First-principles data

HSE06 hybrid DFT gives oxygen vacancy near the a-Al2O3/a-InGaZn4O7 interface (1.4 Å into the amorphous InGaZn4O7 from interface 2, at a site bonded to 2 In + 2 Zn) (remark: one site in one model; shallow levels aren't counted; a lower structure may be missing) a stable charge state at the a-InGaZn4O7 VBM of 2 e and a charge state of lowest formation energy at the conduction band minimum of amorphous InGaZn4O7 of 0.00 e.
TASK predicts that interstitial O near the interface of amorphous HfO2 on amorphous InGaZn4O7 (0.5 Å into the amorphous InGaZn4O7 from interface 1, bonded to 1 Ga + 1 Hf + 1 O at charge 0, bonded to 1 Ga + 1 Hf + 2 Zn at charge -2) (remark: one site in one model; shallow levels aren't counted) has a stable charge state at the a-InGaZn4O7 VBM of 0.00 e and a charge state of lowest formation energy at the conduction band minimum of amorphous InGaZn4O7 of -2 e.